Computed values

At the rVV10 level, C3H9ClPb [#11] shows an electron effective mass of 0.70 m_e.
At the hybrid DFT (HSE06) level, Al4NP2Sb [#46] (remark: doubtful: it includes the strain energy of another functional's geometry) shows a formation energy of -0.45 eV/atom.
At the CAM-B3LYP level, LuSr2O3F [#129] shows a theoretical band gap of 7.59 eV.
At the DFT (LDA) level, TaFeLaBaO6 [#82] ([100] axis strained uniaxially by -2.4%) shows a density of states within about 0.2 eV of the Fermi level of 0.401 states/eV per atom, a spin polarisation near the Fermi level of -100 % and a largest spin moment on one atom of 3.461 μB.